formula; case; method; remark; result
a-InGaO (In:Ga = 1:5); "O atom (neighbours Ga at 1.86 Å (which has 4 O), Ga at 1.91 Å (4 O), Ga at 2.03 Å (4 O); 1.69 Å from the defect) at an O vacancy (charge +2; the missing O was bonded to 3 Ga; nearest metals Ga at 2.2 Å, Ga at 2.3 Å, Ga at 2.3 Å, Ga at 3.4 Å and In at 3.4 Å)"; r2SCAN ΔSCF; "not checked against measurements; a learned potential made the glass; without the cell's charged background, about 0.2 eV higher per unit of positive charge"; core-level O 1s binding-energy shift (relative to its element's mean in the defect-free film) 0.80 eV
H interstitial near the interface of fully strained Al0.25Ga0.75As on GaAs(001); 5.6 Å into the Al0.25Ga0.75As from interface 1, bonded to 1 As + 1 Ga at charge +1, bonded to 1 Al at charge -1; HISS; "one site in one model; its depth differs with its charge; the same calculation in HSE06 missed its lab check"; transition level above valence band of GaAs (+1/-1) 0.88 eV